Computed values

Formula  Symmetry  System  Theory  Remark  Result
amorphous Ga-Zn mixed oxide with a molar Ga-to-Zn ratio of 1:5  -  O atom (bonded to 4 Zn at 1.92 to 2.12 Å), melt-quench model no. 4, without defects  DFT (r2SCAN)  such values missed their lab check; a learned potential made the glass  quadrupole coupling C_Q of ¹⁷O 1.54 MHz; field-gradient asymmetry η 0.20
ZrSiO4  I41/amd  La on Zr's site next to Y on Zr's site, in its lowest form at each charge  hybrid DFT (HSE06)  the supercell may bias an open shell's anisotropy; not checked against measurements  change in formation energy at a hydrostatic volume change of -1.5% (charge +1, Fermi level at the valence band top) 564 meV; change in formation energy at a hydrostatic volume change of +1.5% (charge +1, Fermi level at the valence band top) -556 meV; change in formation energy at -2% biaxial strain in the (001) plane (charge +1, Fermi level at the valence band top) 895 meV; change in formation energy at +2% biaxial strain in the (001) plane (charge +1, Fermi level at the valence band top) -786 meV; change in formation energy at -1% strain under uniaxial stress along [100] in the most favourable orientation (charge +1, Fermi level at the valence band top) 183 meV; change in formation energy at +1% strain under uniaxial stress along [100] in the most favourable orientation (charge +1, Fermi level at the valence band top) -223 meV